Calculated properties

r2SCAN predicts that the (11-1) surface plane of IrSSi (P2_1/c) has a surface formation energy of 1.4 J/m^2.
fully quasi-harmonic phonons in HSE06 (with r2SCAN's k-mesh correction) gives MgO4SiZn (R3) a HSE06 fully quasi-harmonic mean linear CTE at room temperature of 1.4 ×10⁻⁶ K⁻¹.
HSEsol, of the electrons alone, at long wavelengths predicts that IrSiTe (P2_1/c) has a linear birefringence of 0.284 and a refractive index (RI) of 3.843.
r2SCAN gives RhP2 (Pbca) a modulus of rigidity (G) of 121 GPa and a Young's modulus of elasticity of 296 GPa.
r2SCAN+rVV10 predicts that Ca4O5Sn (I4/m) has a volume per atom of 14 Å^3/atom.
r2SCAN gives HOTm (P-43m) (remark: 4f moments left out) a magnetic moment of 0.0 μB/atom.
r2SCAN+rVV10 gives AlNaSb4 (Pnma) a compression modulus of 27 GPa.
r2SCAN+rVV10 predicts that AgAl4Sb3Te2 (I-4m2) has a formation enthalpy of -0.3 eV/atom.
HSE06 predicts that AuNaO2 (Cmcm) has a calculated minimum direct energy gap of 3.35 eV.
r2SCAN predicts that Mo3Re2C4 (R3m) has a formation enthalpy of -0.1 eV/atom.
r2SCAN gives B4Os3Re (P-6m2) a ρ_ph(300 K) along the best-conducting direction (r2SCAN) of 8.46 micro-ohm cm, a ρ_max/ρ_min over crystal directions in r2SCAN of 1.95, a ρ_ph(77 K) from Ziman's resistivity formula of 0.99 micro-ohm cm, a temperature coefficient of the phonon-limited resistivity at room temperature in r2SCAN of 0.425 % per K, a Drude mean free time of electrons at room temperature from the r2SCAN functional of 17.1 fs and a r2SCAN plasma frequency of 5.32 eV.
Boltzmann equation in PET-MAD, on a structure that the potential relaxed and DFT didn't predicts that In2O6Te (P4_2/mnm) (temperature: 300) has a coherence fraction κ_C/κ_L at room temperature (MLIP, BTE) of 2.03 %, a 4ph share of the total scattering rate of heat-carrying phonons at room temperature (phonon BTE with an ML potential) of 5.8 %, a phonon mean free path at which the normalized cumulative κ_L reaches 0.5 (BTE with an MLFF, T = 300 K) of 60.2 nm, a lattice thermal conductivity along the a axis at room temperature from the Boltzmann transport equation with a machine learning interatomic potential of 18.58 W/m·K, a bb component of the lattice thermal conductivity tensor at room temperature (BTE with MLIP force constants) of 18.58 W/m·K and a c-axis phonon thermal conductivity κ_ph at room temperature (Boltzmann transport equation, MLFF) of 18.54 W/m·K.
PBEsol, Reuss's bound at 300 K predicts that AlBe2CuO4 (P-3m1) has a bulk modulus in the Reuss approximation at room temperature calculated with the PBEsol functional of 188.3 GPa.
r2SCAN+U predicts that the (110) surface of MnTiSiO5 (P-1) has an IP of 6.7 eV.
r2SCAN+rVV10 predicts that K2P7Tl (Cc) has a modulus of rigidity (G) of 7 GPa and a Young's modulus of elasticity of 18 GPa.
r2SCAN predicts that the (116) surface plane of TiAl3-type Pt3Ta has a surface formation energy of 2.4 J/m^2.
r2SCAN predicts that the (312) surface of BeGa2O4 (I-42d) has a surface formation energy of 1.6 J/m^2.
vdW-DF-cx gives S2Te (P-3m1) a formation enthalpy of 0.0 eV/atom.
PBEsol+DMFT at 600 K with no U on the anions predicts that FeLiO6Pr2 (P2_1/c) (double counting: following, bands: pbesol, kelvin: 600, wavelength: 633) (remark: 4f levels left out) has an E_g (paramagnetic, DMFT optics) of 1.3 eV, a DMFT reflectance at 633 nm of 26 %, an α(633 nm) from DMFT of 15.4 per μm, a photon energy at α = 5 × 10⁴ cm⁻¹ for an insulator in DMFT of 1.6 eV and a DMFT solar absorptance of a 200 nm film of 59 %.
r2SCAN+rVV10 predicts that Rb2Te2 (Pbam) has a formation enthalpy of -1.0 eV/atom.
r2SCANh gives Ti9SiO20 (I-4) a magnetic moment of 0.0 μB/atom.
r2SCAN+U gives CrMnO6V (P-1) a compression modulus of 95 GPa.
isotropic Eliashberg theory in r2SCAN gives Nb2MoSe (P4/nmm) (spin-orbit: if heavy) a superconducting T_c within the isotropic approximation to Eliashberg theory of 8.1 K.
a learned potential, harmonic, on a structure that the potential relaxed and DFT didn't predicts that PrPt2 (Fd-3m) has a lowest zone-center optical phonon frequency (MLIP, imaginary shown as negative) of 54 cm^-1, a maximum phonon frequency at Γ from a machine-learned interatomic potential (no NAC) of 222 cm^-1, a lowest phonon frequency at cell-doubling wavevectors from a machine-learning potential (negative if imaginary) of 47 cm^-1, a most negative phonon frequency (MLIP, 0 if no imaginary modes) of 0 cm^-1, a highest phonon frequency from a machine-learned interatomic potential of 222 cm^-1 and a mean phonon frequency ⟨ω⟩ (MLIP) of 111 cm^-1.